Simulation summary

Task: estimate the r2SCAN+rVV10 result for the (1 1 0) facet of tetragonal Hf$_5$NbRu$_4$ [P4/mmm] (9.1 Å film).
Answer: DOS near E$_F$ (about ±0.2 eV) 0.612 states/eV per atom

Task: estimate the r2SCAN+SOC result for the (1 0 0) facet of orthorhombic Hf$_3$NbCN$_2$ [Imm2] (11.1 Å film).
Answer: work function φ 3.09 eV

Task: estimate the DFT-r2SCAN result for monoclinic K$_5$RbBr$_6$ [Cm] (remark: doubtful).
Answer: hole effective mass (harmonic mean over directions) 1.666 m_e

Q: What does BEEF-vdW give for $\mathrm{Te_{Cl}}$ (site 3 of 6) in triclinic iron(III) chloride (FeCl$_3$) [P1] (1 in 24)?
A: The total magnetic moment per cell is 1.001 μ_B and the largest on-site spin moment is 3.674 μ_B.